First-principles data

[DFT-PBE] Li2PdGa [F-43m], (1 1 0) facet, 8.5 Å thick film: D(E) averaged from about 0.2 eV below to about 0.2 eV above EF = 0.456 states/eV per atom
[optB88-vdW] AuTl2 [I4/mcm], (101) surface, 6.8 Å film (remark: doubtful): D(E) averaged from about 0.2 eV below to about 0.2 eV above EF = 0.483 states/eV per atom
[DFT-PBE] Cu3Zn2 [Immm]: D(E) averaged from about 0.2 eV below to about 0.2 eV above EF = 0.280 states/eV per atom
[DFT (LDA)] bcc Ta, (1 1 1) facet, 7.6 Å thick film: D(E) averaged from about 0.2 eV below to about 0.2 eV above EF = 1.160 states/eV per atom
[DFT (r2SCAN)] TaW2MoN4 [P3m1], (11-20) surface, 7.2 Å film: D(E) averaged from about 0.2 eV below to about 0.2 eV above EF = 0.550 states/eV per atom
[DFT-PBEsol] Y2CO [R-3m], (10-10) facet, 5.0 Å thick film: D(E) averaged from about 0.2 eV below to about 0.2 eV above EF = 0.379 states/eV per atom
[revPBE] Hf2S [P63/mmc], (10-10) facet, 11.7 Å thick film: D(E) averaged from about 0.2 eV below to about 0.2 eV above EF = 0.727 states/eV per atom
[DFT (LDA)] MoCo2B4 [Immm], (1 0 0) facet, 6.0 Å thick film: D(E) averaged from about 0.2 eV below to about 0.2 eV above EF = 0.479 states/eV per atom
[DFT-PBEsol] IrMn [P4/mmm], (1 1 0) facet, 9.2 Å thick film (remark: doubtful): D(E) averaged from about 0.2 eV below to about 0.2 eV above EF = 0.997 states/eV per atom, spin polarisation in the vicinity of the Fermi level = 3.08 %, largest single-site spin moment (m_max) = 3.447 μ_B
[DFT-PBE] ordered Hf0.5Zr0.5Si2 [Amm2], (0 1 0) facet, 3.7 Å thick film: D(E) averaged from about 0.2 eV below to about 0.2 eV above EF = 0.792 states/eV per atom
[DFT (LDA)] TiMo6 [C2/m], (1 1 0) facet, 8.6 Å thick film: D(E) averaged from about 0.2 eV below to about 0.2 eV above EF = 0.905 states/eV per atom
[DFT-PBE] Cr3S4-type FeTi2S4, (0 0 1) facet, 5.3 Å thick film: D(E) averaged from about 0.2 eV below to about 0.2 eV above EF = 0.925 states/eV per atom, spin polarisation in the vicinity of the Fermi level = -40.86 %, largest single-site spin moment (m_max) = 2.873 μ_B
[DFT-PBE] ordered Hf0.5Zr0.5N [P4/mmm]: D(E) averaged from about 0.2 eV below to about 0.2 eV above EF = 0.312 states/eV per atom, mean carrier speed at the Fermi energy = 10.11 10⁵ m/s
[PBE+SOC] MgAg2 [Immm], (001) surface, 8.8 Å film: D(E) averaged from about 0.2 eV below to about 0.2 eV above EF = 0.287 states/eV per atom
[DFT-PBEsol] In3NPAs [P3m1]: D(E) averaged from about 0.2 eV below to about 0.2 eV above EF = 0.117 states/eV per atom
[DFT-PBEsol] WRuO4 [Cmmm], (1 0 0) facet, 10.1 Å thick film: D(E) averaged from about 0.2 eV below to about 0.2 eV above EF = 0.621 states/eV per atom